* clinoenstatite-type magnesium metagermanate: rev-vdW-DF2 hole eff. mass (directional harmonic avg.) 2.117 m0
* S5 Se2 Zn7 (space group I-4m2), +3.38% shear strain between [001] and [100]: DFT-PBEsol hole eff. mass (directional harmonic avg.) 0.358 m0, strain energy per atom 3.241 meV atom⁻¹, σ_shear 1.525 GPa
* ordered Ge0.5Sn2.5N4 (space group Pm): mBJ (remark: doubtful) hole eff. mass (directional harmonic avg.) 2.331 m0
* H2 Mg2 O5 Si1 (space group Imm2): PBE+D3(BJ) hole eff. mass (directional harmonic avg.) 5.159 m0
* ordered In0.25Sc0.25Al0.5N (space group P3m1), +2% biaxial strain in the (10-10) plane: rVV10 hole eff. mass (directional harmonic avg.) 0.755 m0, strain energy per atom 8.924 meV atom⁻¹, avg. in-plane stress (+ = tension) 5.397 GPa
* antimony(III) selenide, two-dimensional structure, +2% uniaxial strain along a shortest lattice vector: DFT-PBEsol (remark: doubtful) hole eff. mass (directional harmonic avg.) 0.868 m0
* lithium fluoride (space group Fm-3m), at 20 GPa: GLLB-SC (remark: doubtful) hole eff. mass (directional harmonic avg.) 2.549 m0
* cristobalite-like GeSe2 (space group I-42d): DFT-PBEsol hole eff. mass (directional harmonic avg.) 0.381 m0
* Hf1 S5 Se5 Sn3 Zr1 (space group P3m1): PBE+D3(BJ) hole eff. mass (directional harmonic avg.) 0.337 m0
* orthorhombic barium titanium oxide, +1.5% uniaxial strain along [100]: DFT (LDA) hole eff. mass (directional harmonic avg.) 1.235 m0
* ordered Cd0.5Zn0.5MnTe2 (space group Pm): DFT-PBE (remark: doubtful: the gap is so narrow that the bands may be inverted) hole eff. mass (directional harmonic avg.) 0.184 m0
* zinc(II) chloride (space group R-3m): mBJ (remark: doubtful) hole eff. mass (directional harmonic avg.) 2.078 m0
* Ba3 O9 Pb1 Ta2 (space group P-3m1): DFT (LDA) hole eff. mass (directional harmonic avg.) 0.555 m0
* ordered Mg0.125Cd0.25Zn0.625Se (space group P3m1): DFT-PBEsol hole eff. mass (directional harmonic avg.) 0.322 m0
* Ge1 Si11 (space group Pmm2), +1% uniaxial strain along [010]: GFN1-xTB (tight binding) hole eff. mass (directional harmonic avg.) 0.295 m0, strain energy per atom 0.825 meV atom⁻¹, applied uniaxial stress (σ > 0 for tension) 1.183 GPa
* Br2 Li4 Se2 Sr1 (space group P4/mmm), -0.75% uniaxial strain along [110]: DFT-PBE hole eff. mass (directional harmonic avg.) 0.862 m0, strain energy per atom 0.208 meV atom⁻¹, applied uniaxial stress (σ > 0 for tension) -0.303 GPa
* Tl2SiF6 (space group Fm-3m): SCAN hole eff. mass (directional harmonic avg.) 1.173 m0
* Sc2GaAlO6 (space group P-6m2), -1.6% uniaxial strain along [0001]: DFT-PBEsol hole eff. mass (directional harmonic avg.) 1.075 m0, strain energy per atom 1.896 meV atom⁻¹, applied uniaxial stress (σ > 0 for tension) -3.295 GPa
* HfSnO4 (space group Cmmm), +1% uniaxial strain along [010]: DFT-PBEsol hole eff. mass (directional harmonic avg.) 1.683 m0, strain energy per atom 1.409 meV atom⁻¹, applied uniaxial stress (σ > 0 for tension) 3.975 GPa
* Ba3 Hf1 O9 Sn2 (space group P4/mmm): DFT-r2SCAN hole eff. mass (directional harmonic avg.) 1.880 m0
* ordered Mg0.6Zn0.4O (space group C2/m), -1.6% biaxial strain in the (001) plane: DFT-PBE (remark: doubtful) hole eff. mass (directional harmonic avg.) 0.999 m0
* Mg2 O3 Zn1 (space group P-3m1): DFT (LDA) (remark: doubtful) hole eff. mass (directional harmonic avg.) 1.114 m0
* W3MoS6Se2 (space group P3m1), +3% uniaxial strain along [11-20], other dimensions held: GFN1-xTB (tight binding) hole eff. mass (directional harmonic avg.) 0.690 m0, strain energy per atom 8.435 meV atom⁻¹, applied uniaxial stress (σ > 0 for tension) 4.945 GPa
* Al2 O6 Sc1 Y1 (space group I-42m): rVV10+U hole eff. mass (directional harmonic avg.) 1.062 m0